DFT results

We ran r²SCAN shifted to the HSE06 gap on BaCa2Y6O12 [P-6] and found that its refractive index extrapolated to infinite wavelength is 1.92, its optical dielectric constant is 3.70, its refractive index n (λ = 589 nm) is 1.95, its zero-frequency electronic birefringence Δn(0) is 0.024, its optical anisotropy Δn (589 nm) is 0.026 and its Abbe's number is 43.